DFT results

Compound & Symmetry & Method & ρ$_{calc}$ [g cm⁻³] & Mean NN distance [Å] & Unit-cell parameter a [Å] & Cell length b [Å] & c-axis lattice parameter [Å] \\
\hline
SnBi$_{2}$Se$_{4}$ & Cmme, No. 67 & PBEsol & 7.105 & 2.905 & 8.304 & 11.59 & 8.278 \\